Compound  Symmetry  Case  Functional  Remark  Result
RbPaAs2  R-3m, rhombohedral  -  r2SCAN  -  mean atomic volume 31.6 A^3/atom
GdCu18In9Ga8O36  P3m1, trigonal  -  r2SCAN  -  decomposition energy (negative if stable) 61 meV per atom
PaOI3  Cmcm  -  r2SCAN+rVV10  -  shear modulus 15 GPa; E 39 GPa
Ni4Si3As  Pm, monoclinic  -  r2SCAN  -  magnetization M 0.00 Bohr magnetons per atom
SrPt3O6  Immm, orthorhombic  -  r2SCAN  -  ΔE_f -1.06 eV/atom
Zr4GaSb  P-6m2  (0001) surface  r2SCAN  -  specific surface energy 1.55 J m⁻²
(H3O)3Cd3(HCl)3I6ClF2  Cm, monoclinic  -  HSE06  -  calculated smallest direct band-gap energy E_g,dir 3.49 eV; calculated SOC-corrected band gap 2.93 eV
PtCuAu6  Fm-3m  (111) surface  r2SCAN  -  specific surface energy 1.02 J m⁻²
Sr6GeAsN2  Pmn21, orthorhombic  neutral nitrogen vacancy defect (v_N), N-rich  r2SCAN  -  formation energy 0.15 eV
HgZnBeTe3  C2221, orthorhombic  -  an optimally tuned hybrid with spin-orbit coupling  -  calculated electronic band gap 1.93 eV
NdGaO3  Pnma  -  r2SCAN  -  ΔE_f -2.93 eV/atom
BaCdOTe(11-20) slab  R3m, rhombohedral  -  RPBE  relaxed again to a volume 13% larger than its try's  DFT-RPBE adsorption energy E_ads of H 0.08 eV
Ti8W2Os7Si2  I4/mmm, tetragonal  -  r2SCAN  -  ΔE_f -0.65 eV/atom
Ca2Ru2Al2B  P4/mmm, tetragonal  -  r2SCAN  -  volumetric mass density 4.17 g/cm3; decomposition energy (negative if stable) 23 meV per atom; cohesive energy of the solid 4.78 eV/atom; DOS at the Fermi level 0.42 per eV per atom
GaAlO3  Pna21  (100) surface  r2SCAN  -  specific surface energy 1.73 J m⁻²
Cr3MnFe4Al8Si8  Cmm2, orthorhombic  -  r2SCAN  the magnetic order is undecided  maximum local moment m_max 0.85 μ_B; magnetic polarization J 0.04 T; absolute DOS spin polarization at E_F 100 %; E(lowest non-FM order) − E(FM) 2 meV per magnetic atom